Computed values

fluorinated wurtzite ZnO (101̄0) surface with an F coverage of 11.9 nm⁻², reaction Zn(C2H5)* + F* → Zn vacancy + ZnF(C2H5)(g) at a top Zn atom (originally bonded to 4 F and 1 O), lateral cell area of 1.34 nm²; ωB97M-V//r²SCAN+rVV10 (remark: not checked against measurements; the surface is metastable, as it has a lower form); energy change on desorption of the etch product: 1.76 eV